an Al vacancy near the interface of pseudomorphic Al0.5Ga0.5N on GaN(0001), 3.5 Å into the Al0.5Ga0.5N from interface 2, the N face, (000-1), of GaN against Al0.5Ga0.5N, at a site bonded to 4 N | HSE06 (remark: one site in one model; this method missed its lab check) | A_iso(14N) of the atom with the highest spin population, q = 0: 11.4 MHz